Crystal; Space group; Case; Method; Remark; Surface energy per unit area [J/m²]
Ag3 Pd1 Sc4(110); P4/mmm, tetragonal; 11.8 Å thick film; HSE03; doubtful: it includes the strain energy of another functional's geometry; 1.20